## a-SiO2 (4.1 OH/nm²), reaction O-H* + Hf(OiPr)4 → O-Hf(OiPr)3* + iPrOH (Hf(OiPr)4 = tetraisopropoxohafnium) at a full inhibitor layer of (dimethylamino)trimethylsilane (bound by SiMe3(NMe2) + H* → SiC3H9* + C2H7N; 2.8 per nm²), less one molecule per cell,, 1.45 nm² cell, gas at 10 Pa
transition-state theory on rev-vdW-DF2//r2SCAN+rVV10 results
remark: not checked against measurements; crowded by its periodic images; from a constrained structure, not a true saddle; one patch of a glass that a learned potential made; the slab has a lower form; with estimated vibrations
log10 of the net rate per site in s⁻¹, ignoring competing reactions (150 °C): 0.7
log10 of the net rate per site in s⁻¹, ignoring competing reactions (250 °C): -0.5
log10 of the net rate per site in s⁻¹, ignoring competing reactions (350 °C): -1.2

## clean Ru(0001), (cyclopentadienyl)trimethoxohafnium adsorbed on a full inhibitor layer of aniline (bound by aniline → C6H6N* + ½ H2; 1.9 per nm²), less one molecule per cell,, 1.57 nm² cell
rev-vdW-DF2//r2SCAN+rVV10 results
remark: not checked against measurements
molecular adsorption energy (negative if bound): -1.37 eV

## low-density a-InGaZnO4 model with ρ = 5.24 g·cm⁻³, Ga atom (bonded to 4 O; 3.87 Å from the defect) at an O vacancy holding two H (charge 0; as two H on metals; the missing O was bonded to 2 In and 2 Zn; nearest metals In at 1.9 Å, In at 2.2 Å, Zn at 2.3 Å, Zn at 2.3 Å and Ga at 3.4 Å)
r2SCAN results
remark: such values missed their lab check; a learned potential made the glass
quadrupole coupling C_Q of ⁷¹Ga: 18.3 MHz
field-gradient asymmetry η: 0.69

## unmodified HfO2(-111) in the monoclinic phase, ordered monolayer of the phosphonic acid C11H23O3P (R-PO(OH)2 → RPO3H* + H*, R = undec-10-enyl, H* on a surface anion), 2.29 molecules per nm², 1 per cell
rev-vdW-DF2 results
remark: this kind of calculation missed its lab check; such tilts were far too large; protons moved, so the layer isn't quite the equation's product
tilt of the tails from the surface normal: 68 degrees

## diamond cubic Si, substitutional Al adjacent to Fe in an interstitial position, charge 0, spin 3/2, about Cs symmetry, nucleus: Fe with 9 Si at 2.45 to 2.80 Å and 1 Al at 2.46 Å, part of the defect and with the most spin
HSE06 results
remark: transition-metal guests' couplings missed their lab check; the orbital term is left out, and may be large
principal ⁵⁷Fe hyperfine value (smallest in size): -10.3 MHz
principal ⁵⁷Fe hyperfine value (middle in size): -16.5 MHz
principal ⁵⁷Fe hyperfine value (largest in size): -17.6 MHz
core-polarization part of the isotropic ⁵⁷Fe hyperfine coupling: -30.0 MHz

## Mo(CH2CHCH2)Cp(CO)2 adsorbed on Mo(110) precovered with 1.7 CH2CHCH2 per nm², 1.75 nm² cell
RPBE//rev-vdW-DF2 results
remark: the same calculation in rev-vdW-DF2 missed its lab check on clean surfaces; an adsorbed state may be short-lived
adsorption energy (negative if bound): -1.73 eV

## Ni4ScSn in F-43m, r2SCAN structure
HSE06 + Boltzmann transport with a constant relaxation time results
remark: the same calculation in r2SCAN missed its lab check on Hall coefficients for a constant mean free path
ordinary weak-field Hall coefficient at 295 K (negative if electron-like): 1.95 ×10⁻¹⁰ m³/C

## FeSi-type RuSi in P2_13, H in an interstitial position, with the pure elements as reservoirs
rev-vdW-DF2 with HSE06 band edges results
remark: an unsure finite-size correction; not checked against measurements
formation energy with Fermi level in mid gap: 0.75 eV
most stable charge with Fermi level in mid gap: 1 e